DFT results

With r2SCAN+D3(BJ), we obtain for ordered SnPtS₃Te₀.₅Se₀.₅ in No. 8 a lowest optical phonon at the zone centre (negative if imaginary) of 73.79 cm⁻¹.